Within RPBE, a single adsorbed platinum atom on bare (0001)-oriented theta-TaN terminated by its tantalum plane (before reaction with the surface) (remark: the same calculation in r2SCAN+rVV10 missed its lab check) is found to have an adsorption energy relative to the isolated gas-phase atom (positive = exothermic) of 6.49 eV.

Within RPBE, an isolated Mo atom on Ru(0001) precovered with 1 ML of fcc-site H (surface reaction allowed) (remark: the same calculation in r2SCAN+rVV10 missed its lab check; it reacts with the surface, and a lower structure may well be missing) is found to have an adsorption energy relative to the isolated gas-phase atom (positive = exothermic) of 3.22 eV.

Within rev-vdW-DF2, a single tin adatom on a bare AlN(101̄0) surface (before reaction with the surface) (remark: the same calculation in r2SCAN+rVV10 missed its lab check; the program warned about an electronic state) is found to have an adsorption energy relative to the isolated gas-phase atom (positive = exothermic) of 2.85 eV.

a single Au atom adsorbed on W(110) (before reaction with the surface) was studied in RPBE (remark: the same calculation in r2SCAN+rVV10 missed its lab check), where its adsorption energy relative to the isolated gas-phase atom (positive = exothermic) equals 3.18 eV.

a single Sn adatom on Ta(110) (unreacted with the surface) was studied in r2SCAN+rVV10 (remark: this method missed its lab check), where its adsorption energy relative to the isolated gas-phase atom (positive = exothermic) equals 4.33 eV.

a single Au adatom on α-cristobalite SiO2(101) with 4.9 single silanols per nm² (before reaction with the surface) was studied in rev-vdW-DF2 (remark: the same calculation in r2SCAN+rVV10 missed its lab check), where its adsorption energy relative to the isolated gas-phase atom (positive = exothermic) equals 0.37 eV.

a single Ti atom adsorbed on Cu(100) (before reaction with the surface) was studied in r2SCAN+rVV10 (remark: this method missed its lab check), where its adsorption energy relative to the isolated gas-phase atom (positive = exothermic) equals 3.45 eV.

a single Sb adatom on Mo(110) (unreacted with the surface) was studied in r2SCAN+rVV10 (remark: this method missed its lab check), where its adsorption energy relative to the isolated gas-phase atom (positive = exothermic) equals 4.86 eV.

a single Co adatom on Si(100)-(2×1), with one NH2 and one H on each dimer, and every NH2 on the same side of the row (including any reaction with the surface) was studied in HSE06+D3(BJ)//r2SCAN+rVV10 (remark: the same calculation in r2SCAN+rVV10 missed its lab check; an atom lies within the surface; it reacts with the surface, and a lower structure may well be missing), where its adsorption energy relative to the isolated gas-phase atom (positive = exothermic) equals 2.28 eV.

a single Ir atom adsorbed on Co(0001) (before reaction with the surface) was studied in r2SCAN+rVV10 (remark: this method missed its lab check), where its adsorption energy relative to the isolated gas-phase atom (positive = exothermic) equals 5.85 eV.

Within r2SCAN+rVV10, a single rhodium adatom on a bare InP(110) surface (surface reaction allowed) (remark: this method missed its lab check; it reacts with the surface, and a lower structure may well be missing) is found to have an adsorption energy relative to the isolated gas-phase atom (positive = exothermic) of 4.28 eV.

Within GGA-PBEsol, a single W adatom on bare TiN(111), ending in Ti (unreacted with the surface) (remark: the same calculation in r2SCAN+rVV10 missed its lab check; includes a change of the slab's own moment; the program warned about an electronic state; the slab's magnetism may be an artefact) is found to have an adsorption energy relative to the isolated gas-phase atom (positive = exothermic) of 6.28 eV.